First-principles data

HSE06 hybrid DFT run on Si, tantalum at an interstitial site (Ta_{i}), charge 0, spin 1/2, about C3v symmetry, nucleus: Ta with 10 Si at 2.45 to 2.81 Å, part of the defect and with the most spin (remark: transition-metal guests' couplings missed their lab check; sensitive to the k-mesh; much of the isotropic part may be the PAW potential's error; the PAW potential made test molecules' isotropic parts too large; rough, as it's sensitive to the k-mesh; the orbital term is left out, and may be large; the isotropic part lacks core polarization; in a test radical the isotropic part was over 25% off the all-electron value) finished: isotropic hyperfine coupling constant of ¹⁸¹Ta = -73.4 MHz
DD-PBE0 on HSE06 geometries run on 4H-SiC, tantalum at an interstitial site (Ta_{i}), 4H polytype, charge 0, spin 1/2, about C3v symmetry, nucleus: Ta with 6 C at 2.19 to 2.36 Å and 6 Si at 2.25 to 2.48 Å, part of the defect and with the most spin (remark: transition-metal guests' couplings missed their lab check; much of the isotropic part may be the PAW potential's error; the PAW potential made test molecules' isotropic parts too large; the orbital term is left out, and may be large; the isotropic part lacks core polarization) finished: isotropic hyperfine coupling constant of ¹⁸¹Ta = -175 MHz
PBEsol on HSE06 geometries run on beta-Si3N4 in P6_3/m, #176, tantalum at an interstitial site (Ta_{i}), charge +2, spin 3/2, about S6 symmetry, nucleus: Ta with 6 N at 2.37 Å, part of the defect and with the most spin (remark: transition-metal guests' couplings missed their lab check; much of the isotropic part may be the PAW potential's error; the PAW potential made test molecules' isotropic parts too large; the orbital term is left out, and may be large; the isotropic part lacks core polarization) finished: isotropic hyperfine coupling constant of ¹⁸¹Ta = 418 MHz